Simulation summary

Formula; Space group; Functional; Result
NbGaCa₂O₆; #14; DFT-r2SCAN; "avg. Bader charge (Ca) 1.61 e; avg. Bader charge (Ga) 2.03 e; avg. Bader charge (Nb) 2.84 e; avg. Bader charge (O) -1.35 e"
VWO4; Pna21; r2SCAN+U; "avg. Bader charge (V) 1.95 e; avg. Bader charge (W) 2.91 e; avg. Bader charge (O) -1.22 e"
C24H37AuCl4O10; P-1; r2SCAN+rVV10; "avg. Bader charge (Au) 0.81 e; avg. Bader charge (H) 0.13 e; avg. Bader charge (C) 0.32 e; avg. Bader charge (O) -1.17 e; avg. Bader charge (Cl) -0.42 e"
MgInGaS4; I-4; DFT-r2SCAN; "avg. Bader charge (Mg) 1.67 e; avg. Bader charge (In) 1.34 e; avg. Bader charge (Ga) 1.32 e; avg. Bader charge (S) -1.08 e"
N₂H₈S₂O₈; #14; r2SCAN+rVV10; "avg. Bader charge (N) -1.15 e; avg. Bader charge (H) 0.51 e; avg. Bader charge (S) 3.96 e; avg. Bader charge (O) -1.21 e"
BiAg₃F₈; #3; DFT-r2SCAN; "avg. Bader charge (Ag) 1.12 e; avg. Bader charge (Bi) 2.23 e; avg. Bader charge (F) -0.70 e"
Mg₂Ra₃Sb₄; #12; r2SCAN+rVV10; "avg. Bader charge (Ra) 1.34 e; avg. Bader charge (Mg) 1.51 e; avg. Bader charge (Sb) -1.76 e"
Mg2AgAu3; C2/m; DFT-r2SCAN; "avg. Bader charge (Mg) 1.60 e; avg. Bader charge (Ag) -0.64 e; avg. Bader charge (Au) -0.86 e"
MnYCl₆; #5; r2SCAN+U+rVV10; "avg. Bader charge (Y) 2.18 e; avg. Bader charge (Mn) 1.61 e; avg. Bader charge (Cl) -0.63 e"
PtSnN₄H₁₂Cl₆; #64; r2SCAN+rVV10; "avg. Bader charge (Pt) 0.74 e; avg. Bader charge (Sn) 2.14 e; avg. Bader charge (N) -1.08 e; avg. Bader charge (H) 0.44 e; avg. Bader charge (Cl) -0.64 e"
Ga₂MnNb₆; #189; DFT-r2SCAN; "avg. Bader charge (Nb) 0.57 e; avg. Bader charge (Mn) -1.13 e; avg. Bader charge (Ga) -1.14 e"
Fe₂Zr₆N; #14; DFT-r2SCAN; "avg. Bader charge (Zr) 1.03 e; avg. Bader charge (Fe) -2.14 e; avg. Bader charge (N) -1.92 e"
Al₆Au₁₂La; #166; DFT-r2SCAN; "avg. Bader charge (La) 1.74 e; avg. Bader charge (Au) -1.09 e; avg. Bader charge (Al) 1.88 e"
K2Cu2PuSe4; C2/m; r2SCAN+rVV10; "avg. Bader charge (K) 0.80 e; avg. Bader charge (Cu) 0.37 e; avg. Bader charge (Pu) 1.76 e; avg. Bader charge (Se) -1.03 e"
GeN₂H₄F₂; #12; r2SCAN+rVV10; "avg. Bader charge (Ge) 2.44 e; avg. Bader charge (N) -1.36 e; avg. Bader charge (H) 0.46 e; avg. Bader charge (F) -0.78 e"
Ba5YO6; C2/m; DFT-r2SCAN; "avg. Bader charge (Ba) 1.36 e; avg. Bader charge (Y) 2.14 e; avg. Bader charge (O) -1.49 e"